Computed values

| Formula | Theory | Remark | Energy barrier measured from the isolated adsorbed reactants [eV] |
|---|---|---|---|
| the reaction cyclo[C(CHCH2)CH(O)CHCHCHCH]* + O* → cyclo[C(CHCH)CH(O)CHCHCHCH]* + OH* on Ru(10-15) | optB88-vdW//rev-vdW-DF2 | the same calculation in rev-vdW-DF2 missed its lab check | 1.85 |